DFT results

ZrFe6Ga6 [Immm]
functional: r²SCAN
E_form: -0.3 eV/atom